Compound; Symmetry; Case; Method; Remark; Result
SnGeSi; P3m1; Bi substituting for Ge (next to 3 Ge and 1 Sn), 1 in 8; PBEsol; -; density of electronic states g(E) within roughly 0.4 eV on either side of the Fermi level 0.139 states/eV per atom
GeBiSbSe4; -; two-dimensional crystal; PBE; doubtful; vacuum work function 5.6 eV
GaAl5N6; -; (10-10) film, about 9 Å thick ({11-20} on the underlying hexagonal axes), with In for the outermost Al; HSE06; -; ionization energy 5.8 eV
W3Ru3AlSi2; P-62m; -; PET-OMat-S (machine-learned potential); -; volume 14 Å^3/atom